Computed values

Compound	Symmetry	Theory	Remark	Mixing enthalpy with respect to P-3m1 NaLiV2S4 and P-3m1 NaLiV2Se4 [meV atom⁻¹]
Na2Li2V4SeS7	Cm, #8	HSE12	doubtful: it includes the strain energy of another functional's geometry	4.916